DFT results

| Crystal | Space group | Theory | Remark | Result |
|---|---|---|---|---|
| KLaFe2O5 | P4/mmm | r2SCAN+U | - | net magnetic moment 0.00 μB per atom |
| Rb2RaMgBr6 | Fm-3m | a fit to the RPA's screening (on r2SCAN's bands) | - | inverse range of the screening 1.15 Å⁻¹ |
| lutetium oxychloride | P4/nmm | PBE | - | volume 19.7 Å³ per atom |
| Hg2GeTe4 | I-42m | r2SCAN+rVV10 | - | formation energy -0.10 eV per atom |
| Ca2NiZnP2 | P-6m2 | PBE | - | formation energy -0.84 eV per atom |
| Li14Al2Si3 | R-3m | PBE | - | volume 15.2 Å³ per atom |
| open-framework silicon (Si24) | - | r2SCAN | - | net magnetic moment 0.00 μB per atom |
| Co2Fe3AlO8 | R3m | r2SCAN+U | - | formation energy -1.85 eV per atom |
| LaBC8 | C2/m | PBE | - | net magnetic moment 0.00 μB per atom |
| Zr2Ni3As2Te | I-4m2 | r2SCAN | - | formation energy -0.75 eV per atom |
| matlockite-type strontium fluorochloride | - | PBE | - | net magnetic moment 0.00 μB per atom |
| Ba3SiO3 | Cmcm | DD-r2SCANH with spin-orbit coupling | - | computed band gap 1.78 eV |
| Na2CoRuO4 | P2/m | r2SCAN+U | the magnetic order is undecided | largest atomic moment 2.55 μB; magnetisation 0.00 T; lead of parallel spins over the best other order -22 meV per magnetic atom |
| Mg3CrN4 | Pnma | HSE06 | - | computed band gap 2.59 eV |
| LuAgPb | P-62m | r2SCAN | - | bulk modulus 77 GPa |
| Hf2TaO6Br | Cmcm | r2SCAN+rVV10 | - | formation energy -3.13 eV per atom |